Simulation summary

Compound	Space group	Method	Reflectivity (450 nm) [%]	Reflectivity (550 nm) [%]	Reflectivity (633 nm) [%]	Reflectivity (650 nm) [%]
Au2CuMg8	Immm, no. 71	DFT-r2SCAN	75	73	68	66
ordered Hf0.5Zr0.5Si	Pmc21, no. 26	DFT-r2SCAN	43	48	53	53
ordered Mg0.2Zn0.8Cu3	P4/mmm, no. 123	DFT-r2SCAN	46	71	87	90
Au5Zr	C2/m, no. 12	DFT-r2SCAN	47	44	47	48
Tl4LaCa3	R-3m, no. 166	DFT-r2SCAN	59	59	64	65
AgSn2Te4	R-3m	r²SCAN+rVV10	44	38	42	43
GaAu2AgCa	I-4m2, no. 119	DFT-r2SCAN	63	72	76	76
In2Eu	P63/mmc, no. 194	DFT-r2SCAN	57	65	65	64
Ga4Ir3NiCa2	P-4m2, no. 115	DFT-r2SCAN	56	61	64	64
Pt3Ge	I4/mcm, no. 140	DFT-r2SCAN	57	56	58	58
YCaTe2	R-3m, no. 166	r²SCAN+rVV10	21	13	10	10
Pu2CeO4	Fd-3m, no. 227	r²SCAN+U	15	18	20	20
Ga2CuPdTi2	P-6m2, no. 187	DFT-r2SCAN	45	53	57	58
Rh6TiZr5	C2/m, no. 12	DFT-r2SCAN	46	52	54	54
Ga3Ni2La	P6/mmm, no. 191	DFT-r2SCAN	44	47	53	55
IrLiGe	P4/nmm, no. 129	DFT-r2SCAN	54	51	46	45
RuCoLaO6	P312, no. 149	r²SCAN+U	22	19	32	33
BaSrCuGe	R3m	r²SCAN+rVV10	36	37	39	40
Bi4InBa	F-43m, no. 216	r²SCAN+rVV10	59	65	61	63
AuAg3Ca	I4mm, no. 107	DFT-r2SCAN	61	72	71	69
SnHfPt2	Cmcm, no. 63	DFT-r2SCAN	48	51	51	51
CaAu6Sn2	P4/mmm	DFT-r2SCAN	64	64	59	58
Cu2RuZr3	P-3m1, no. 164	DFT-r2SCAN	48	51	58	60
Ir3CoSc2Si4	P-4m2, no. 115	DFT-r2SCAN	48	50	51	53
Cu5Sc	P6/mmm, no. 191	DFT-r2SCAN	51	56	60	61
AgRhHf4	P4/mmm, no. 123	DFT-r2SCAN	50	56	51	50
InPt4	I4/m, no. 87	DFT-r2SCAN	60	66	66	66
CuGa2Se4	P-42m	DFT-r2SCAN	22	17	15	14
La6S5	C2/m	r²SCAN+rVV10	22	41	55	57
Ru2NbHf	P4/mmm, no. 123	DFT-r2SCAN	55	54	52	51
Y4Se3S2	C2/m, no. 12	r²SCAN+rVV10	14	7	8	13
FePtO4	I41md	r²SCAN+U	26	28	21	20